DFT results

According to RPBE//rev-vdW-DF2, the breakup of surface-bound HCHO into surface-bound CH2 and O fragments on (021)-oriented, Si-terminated C49 TiSi2 (crystal axes chosen so that a < c < b) (remark: the surface itself rearranges) has an activation energy from the adsorbed reactant of 0.67 eV.
According to r²SCAN+rVV10//rev-vdW-DF2, the reaction Ru(cyclo[CH2CHCHCHCHCH])(PhEt)* → Ru(PhEt)* + cyclo[CH2CHCHCHCHCH]* on Ru(0001) (PhEt: ethylbenzene) (remark: the same calculation in rev-vdW-DF2 missed its lab check; the saddle has no imaginary mode on a rigid slab; the barrier may be far too high, as the path may not begin at the reactant's lowest pose; DFT didn't follow the whole path) has an activation energy from the adsorbed reactant of 1.22 eV.
According to RPBE//rev-vdW-DF2, the surface reaction CH3OH_ads → CH2OH_ads + H_ads on single-crystal Pt(111) has an activation energy from the adsorbed reactant of 0.71 eV and a transition-state level on the energy profile, with the gas-phase reactant as zero of 0.77 eV.
According to rev-vdW-DF2, CH2CHCHCCH2* → CH2CCHCCH2* + H* on the Ni/Si-terminated NiSi(010) surface (lattice parameters b < a < c) (remark: this method missed its lab check; only an estimate, as no saddle converged) has an activation energy from the adsorbed reactant of 1.00 eV and a transition-state level on the energy profile, with the gas-phase reactant as zero of -2.39 eV.
According to r²SCAN+rVV10//rev-vdW-DF2, the surface reaction CH3C_ads → CH2C_ads + H_ads on single-crystal Mo(111) (remark: the same calculation in rev-vdW-DF2 missed its lab check) has an activation energy from the adsorbed reactant of 0.34 eV.
According to r²SCAN+rVV10//rev-vdW-DF2, the elementary step CNC(CH3)NCO* + * → CH3C(N)NC* + CO* on Ir(111) (remark: the same calculation in rev-vdW-DF2 missed its lab check) has an activation energy from the adsorbed reactant of 0.69 eV.
According to optB88-vdW//rev-vdW-DF2, the reaction SiH2Br* → SiH2* + Br* on Si-terminated tetragonal MoSi2(112) (remark: the same calculation in rev-vdW-DF2 missed its lab check) has an activation energy from the adsorbed reactant of 0.50 eV.
At the r²SCAN+rVV10//rev-vdW-DF2 level, the surface reaction CH3Cl* → CH3* + Cl* on the Si-terminated IrSi(011) surface (axes b < a < c) (remark: the same calculation in rev-vdW-DF2 missed its lab check) shows an activation energy from the adsorbed reactant of 0.73 eV and a transition-state level on the energy profile, with the gas-phase reactant as zero of 0.13 eV.
At the optB88-vdW//rev-vdW-DF2 level, the loss of one H atom from adsorbed CH3CHNCH3 to the Al/Ir-terminated IrAl(110) surface, leaving CH3CNCH3* and H* (remark: the same calculation in rev-vdW-DF2 missed its lab check) shows an activation energy from the adsorbed reactant of 0.60 eV and a transition-state level on the energy profile, with the gas-phase reactant as zero of -0.84 eV.
According to r²SCAN+rVV10//rev-vdW-DF2, cyclo[CH2CH2CH2CH2CH2]* → cyclo[CH2CH2CH2CH2CH]* + H* on the Al-terminated (110) surface of Al3Ti (remark: the same calculation in rev-vdW-DF2 missed its lab check) has an activation energy from the adsorbed reactant of 1.53 eV and a transition-state level on the energy profile, with the gas-phase reactant as zero of 1.16 eV.
At the RPBE//rev-vdW-DF2 level, the reaction SiCl2SiCl3* → SiCl3* + SiCl2* on Co/Si-terminated CoSi2(110) shows an activation energy from the adsorbed reactant of 0.84 eV.
At the RPBE//rev-vdW-DF2 level, the reaction Al(acac)(CH3)* → Al(CH3)* + acac* on Cu(111) (acac: acetylacetonate) shows an activation energy from the adsorbed reactant of 2.13 eV.
At the optB88-vdW//rev-vdW-DF2 level, the reaction cyclo[CH2CH2CHCHCH]* → CpH* + H* on Si-terminated MnP-type RhSi(011) (axes b < a < c) (remark: the same calculation in rev-vdW-DF2 missed its lab check) shows an activation energy from the adsorbed reactant of 0.83 eV.
At the rev-vdW-DF2 level, the elementary step CH2CH* + * → CH2* + CH* on Co(0001) (remark: this method missed its lab check) shows an activation energy from the adsorbed reactant of 0.79 eV.
According to r²SCAN+rVV10//rev-vdW-DF2, the reaction AlH3(N(CH3)3)* → AlH2(N(CH3)3)* + H* on Al-terminated RuAl(100) (remark: the same calculation in rev-vdW-DF2 missed its lab check) has an activation energy from the adsorbed reactant of 1.01 eV and a transition-state level on the energy profile, with the gas-phase reactant as zero of -1.32 eV.
According to optB88-vdW//rev-vdW-DF2, the elementary step SiCl2CH2CHCH2* → CH2CHCH2* + SiCl2* on Si-terminated PtSi(011) (b < a < c setting) (remark: the same calculation in rev-vdW-DF2 missed its lab check) has an activation energy from the adsorbed reactant of 1.17 eV.
At the rev-vdW-DF2 level, the surface reaction CH2NH2(ads) → CH2NH(ads) + H(ads) on ScSi(010) with mixed Sc/Si termination (c < a < b) (remark: this method missed its lab check) shows an activation energy from the adsorbed reactant of 1.01 eV.
According to rev-vdW-DF2, the reaction AlH(Me-amd)* → AlH* + Me-amd* on Al/Ni-terminated NiAl(110) (Me-amd: N,N'-dimethylacetamidinate) (remark: this method missed its lab check; the saddle has no imaginary mode on a rigid slab) has an activation energy from the adsorbed reactant of 1.37 eV.
According to RPBE//rev-vdW-DF2, the transfer of one nitrogen atom from adsorbed MoON to the Mo/N-terminated β-Mo2N(001) surface to leave adsorbed MoO has an activation energy from the adsorbed reactant of 1.14 eV.
According to rev-vdW-DF2, splitting of chemisorbed SiClF2 into adsorbed SiClF and a fluorine adatom on Si-terminated Mo3Si(110) (remark: this method missed its lab check) has an activation energy from the adsorbed reactant of 0.68 eV.
At the rev-vdW-DF2 level, cyclo[CH2CH2CH2CH2CH]* → cyclo[CH2CH2CH2CHCH]* + H* on the Si-terminated (111) surface of NiSi2 (remark: this method missed its lab check) shows an activation energy from the adsorbed reactant of 1.52 eV.
According to optB88-vdW//rev-vdW-DF2, the reaction CH3NCH2* → CH2NCH2* + H* on Al/Co-terminated CoAl(110) (remark: the same calculation in rev-vdW-DF2 missed its lab check) has an activation energy from the adsorbed reactant of 0.76 eV and a transition-state level on the energy profile, with the gas-phase reactant as zero of -1.12 eV.
According to r²SCAN+rVV10//rev-vdW-DF2, the loss of one H atom from adsorbed (CH3)3CNH2 to the N/Ti-terminated TiN(100) surface, leaving CH3C(CH2)(CH3)NH2* and H* (remark: the same calculation in rev-vdW-DF2 missed its lab check) has an activation energy from the adsorbed reactant of 1.35 eV and a transition-state level on the energy profile, with the gas-phase reactant as zero of 0.14 eV.
According to rev-vdW-DF2, the surface reaction WO2F_ads → WO2_ads + F_ads on single-crystal W(110) (remark: this method missed its lab check) has an activation energy from the adsorbed reactant of 1.24 eV.
According to RPBE//rev-vdW-DF2, the reaction CCC* → C2* + C* on Si-terminated ZrSi2(021) (axes c < a < b) (remark: the surface itself rearranges) has an activation energy from the adsorbed reactant of 1.48 eV.
At the r²SCAN+rVV10//rev-vdW-DF2 level, the reaction CHC(O)CCHCHC* → CCHCHCCO* + CH* on Rh(211) (remark: the same calculation in rev-vdW-DF2 missed its lab check; the slab's lower magnetic state isn't used) shows an activation energy from the adsorbed reactant of 1.09 eV.
According to r²SCAN+rVV10//rev-vdW-DF2, the decomposition of adsorbed Al(CH3CH(CH2)CH3)Br2 to adsorbed AlBr2 and CH3CH(CH2)CH3 fragments on the Al-terminated (110) surface of γ-TiAl (remark: the same calculation in rev-vdW-DF2 missed its lab check; the saddle has no imaginary mode on a rigid slab; the slab's lower magnetic state isn't used) has an activation energy from the adsorbed reactant of 0.32 eV and a transition-state level on the energy profile, with the gas-phase reactant as zero of -1.74 eV.
At the optB88-vdW//rev-vdW-DF2 level, the decomposition of the TaI adsorbate to Ta and I adatoms on aluminum-terminated Al3Ta(110) (remark: the same calculation in rev-vdW-DF2 missed its lab check) shows an activation energy from the adsorbed reactant of 0.82 eV.
According to r²SCAN+rVV10//rev-vdW-DF2, the reaction HN(CH3)2* → N(CH3)2* + H* on Al/Sc-terminated Al3Sc(111) (remark: the same calculation in rev-vdW-DF2 missed its lab check) has an activation energy from the adsorbed reactant of 1.19 eV and a transition-state level on the energy profile, with the gas-phase reactant as zero of -0.04 eV.
At the r²SCAN+rVV10//rev-vdW-DF2 level, the reaction Ni(CH2CCH2)* → Ni* + CH2CCH2* on Ni-terminated δ-Ni2Si(100) (axes b < a < c) (remark: the same calculation in rev-vdW-DF2 missed its lab check) shows an activation energy from the adsorbed reactant of 0.52 eV.
At the RPBE//rev-vdW-DF2 level, the loss of one H atom from adsorbed CH2CHCH to the Al/Rh-terminated RhAl(110) surface, leaving CH2CCH* and H* shows an activation energy from the adsorbed reactant of 0.94 eV.
At the RPBE//rev-vdW-DF2 level, the reaction CH3N(CH2)CH3* → CH3N(CH2)CH2* + H* on Ni(111) shows an activation energy from the adsorbed reactant of 0.97 eV.